{"formula": "Sr₂ZnSb₂", "sg": "No. 72", "xc": "r2SCAN+rVV10", "heat of formation [eV per atom]": -1.02}
{"formula": "TlAtF₆", "sg": "No. 148", "xc": "r2SCAN", "calculated band gap [eV]": 4.49}
{"formula": "Hg₃S₂", "sg": "No. 154", "xc": "HSE06+D3", "heat of formation [eV per atom]": -0.17}
{"formula": "RhGa₃", "sg": "No. 63", "xc": "r2SCAN", "density [g/cm^3]": 8.31, "energy relative to competing phases [meV/atom]": -5, "cohesive energy of the solid [eV per atom]": 3.94, "electronic DOS g(E_F) [per eV per atom]": 0.30}
{"formula": "MgBe₄BN₂", "sg": "No. 166", "xc": "PBE", "cell volume per atom [Å3/atom]": 7.8}
{"formula": "KNa₂Sb", "sg": "No. 225", "xc": "r2SCAN with spin-orbit coupling", "spin-orbit split-off energy Δ_SO (r2SCAN) [eV]": 0.537, "r²SCAN spin-splitting energy ΔE at the VBM [meV]": 0.000, "valence-band-edge Rashba constant calculated with r²SCAN [eV Å]": 0.00, "CBM spin splitting (r2SCAN) [meV]": 0.000, "r²SCAN conduction-band-edge Rashba constant [eV Å]": 0.00}
{"formula": "RbBiHf2O6", "sg": "Cm", "xc": "an optimally tuned hybrid (PBE-based)", "tuned amount of Fock exchange in the short range [%]": 23.4, "quadratic spread of the Wannier function used to tune the functional [Å²]": 1.30}
{"formula": "MgMn₃CrO₈", "sg": "No. 8", "xc": "r2SCAN+U", "volume increase of the Li-filled structure relative to the unfilled host [%]": 1.9, "average lithium insertion voltage [V]": 3.77, "mean binding energy of lithium atoms occupying interstitial voids [eV per atom]": 3.77, "energy above the convex hull of competing phases when fully loaded with lithium [meV/atom]": 17, "mean potential for lithium intercalation [V]": 3.77}
{"formula": "Cs₂KSbF₆", "sg": "No. 129", "xc": "r2SCAN+rVV10", "cell volume per atom [Å3/atom]": 21.1}
{"formula": "Si(NH₃)H₄", "sg": "No. 8", "xc": "r2SCAN+rVV10", "density [g/cm^3]": 0.80, "energy relative to competing phases [meV/atom]": 129, "cohesive energy of the solid [eV per atom]": 3.02}
{"formula": "LiAlTe2", "sg": "I-42d", "xc": "r2SCAN+rVV10", "density [g/cm^3]": 4.05, "energy relative to competing phases [meV/atom]": -56, "cohesive energy of the solid [eV per atom]": 3.42}
{"formula": "Li2Mg5Ni3O10", "sg": "P1", "xc": "r2SCAN", "bulk modulus K [GPa]": 161}
{"formula": "ZnAlF5", "sg": "Immm", "xc": "DD-r2SCANH with spin-orbit coupling", "calculated band gap [eV]": 12.00}
{"formula": "chromium(II) oxide", "sg": "No. 131", "case": "transition: Néel", "xc": "r2SCAN+U fit to orders", "paramagnetic Curie temperature θ_p by total-energy mapping of magnetic orders [K]": -1276}
{"formula": "LuOs₂", "sg": "No. 227", "xc": "r2SCAN", "density [g/cm^3]": 17.76, "energy relative to competing phases [meV/atom]": 60, "cohesive energy of the solid [eV per atom]": 7.20, "electronic DOS g(E_F) [per eV per atom]": 1.01}
{"formula": "vacancy-ordered double perovskite cesium platinum iodide", "xc": "rev-vdW-DF2", "density [g/cm^3]": 5.59, "energy relative to competing phases [meV/atom]": -68}
{"formula": "Cs₂RuCl₄F₂", "sg": "No. 139", "xc": "r2SCAN+rVV10", "cell volume per atom [Å3/atom]": 27.1}
{"formula": "Mn₅Co₇Si₄", "sg": "No. 215", "xc": "PBE", "cell volume per atom [Å3/atom]": 11.1}
{"formula": "ZrICl", "sg": "R3m", "xc": "r2SCAN", "net spin moment [μB per atom]": 0.00}
{"formula": "La₄N₂S₃", "sg": "No. 58", "xc": "HSE06", "calculated direct band gap [eV]": 2.54, "density [g/cm^3]": 5.26, "energy relative to competing phases [meV/atom]": -53}
{"formula": "O3-lithium chromium oxide", "case": "double counting: following, kelvin: 600", "xc": "PBEsol+DMFT at 600 K, paramagnetic", "charge gap of the paramagnetic DMFT solution [eV]": 2.8, "max. long-lived local moment m_z (DMFT, PM phase) [μ_B]": 2.9, "largest instantaneous local magnetic moment along one axis from DMFT [μ_B]": 3.03}
{"formula": "Cd₄CoI₁₀", "sg": "No. 82", "xc": "r2SCAN+U", "heat of formation [eV per atom]": -0.62}
{"formula": "Ge₂SbTe₂", "sg": "No. 166", "xc": "r2SCAN+D4", "heat of formation [eV per atom]": 0.04}
{"formula": "BiCoTe", "sg": "No. 198", "xc": "r2SCAN", "calculated direct band gap [eV]": 0.36}
{"formula": "CoVO(PO₄)", "sg": "No. 15", "xc": "r2SCAN+U", "maximum local magnetic moment [μ_B]": 2.64, "μ_0M_s [T]": 0.66, "magnetic energy difference ΔE = E_other − E_FM (lowest-energy other order) [meV per magnetic atom]": 6}
{"formula": "Li5Fe3N4", "sg": "I-42m", "xc": "r2SCAN", "heat of formation [eV per atom]": -0.40}
{"formula": "NaRhHg₃", "sg": "No. 221", "xc": "r2SCAN", "cell volume per atom [Å3/atom]": 28.1}
{"formula": "Mg₄InSbTe₄", "sg": "No. 160", "xc": "r2SCAN", "cell volume per atom [Å3/atom]": 34.2}
{"formula": "Ca₅Se₄I₂", "sg": "No. 164", "xc": "r2SCAN+rVV10", "heat of formation [eV per atom]": -2.16}
{"formula": "MgB2O4", "sg": "I-4", "xc": "r2SCAN+U", "heat of formation [eV per atom]": -2.80}
{"formula": "Cs3ScBr6", "sg": "R-3", "xc": "HSE06", "calculated direct band gap [eV]": 4.90}
{"formula": "Ra₂SiS₄", "sg": "No. 11", "xc": "r2SCANh", "calculated direct band gap [eV]": 4.36, "bandgap calculated with spin–orbit coupling (SOC) [eV]": 4.35, "density [g/cm^3]": 4.97, "energy relative to competing phases [meV/atom]": 5}